Calculated properties

Al₃YN₄ [Cm, No. 8], strontium-for-aluminum substitution, an ordered alloy, on the 2a site with 4 N neighbours at a mean 1.96 Å | HSE06 (remark: a lower state may be missing; not checked against measurements) | emission bandwidth at 300 K for electron capture by a center of charge 0 0.50 eV
quartz-type germanium dioxide, niobium-for-germanium substitution | DD-RSH-CAM (remark: this method missed its lab check on levels) | spectral width of the emission at T = 300 K (h⁺ capture, initial q = 0) 0.86 eV
ordered Ga₀.₇₅Al₀.₂₅P [P4̄3m, No. 215], potassium-for-gallium substitution, an ordered alloy | HSE06 | spectral width of the emission at T = 300 K (h⁺ capture, initial q = -2) 0.24 eV
MgZnSe2 [P-4m2], Ta on Mg's site, an ordered alloy | HSE06 | emission bandwidth at 300 K for electron capture by a center of charge +2 0.32 eV
ordered Mg₀.₂₅Zn₀.₇₅Se [P4̄3m, No. 215], phosphorus-for-selenium substitution, an ordered alloy | DD-RSH-CAM (remark: this method missed its lab check on levels) | emission bandwidth at 300 K for electron capture by a center of charge 0 0.41 eV
ordered AlSb₀.₁₂₅As₀.₈₇₅ [F4̄3m, No. 216], zirconium-for-aluminum substitution, an ordered alloy, on the 16e site with 4 As neighbours at a mean 2.48 Å | HSE06 (remark: this method missed its lab check on levels) | spectral width of the emission at T = 300 K (h⁺ capture, initial q = 0) 0.20 eV
GaAlSb2 [P-4m2], Mo on Ga's site, an ordered alloy | DD-RSH-CAM | emission bandwidth at 300 K for electron capture by a center of charge +1 0.22 eV
InAlP2 [P-4m2], Na on Al's site | DD-RSH-CAM | emission bandwidth at 300 K for electron capture by a center of charge -1 0.32 eV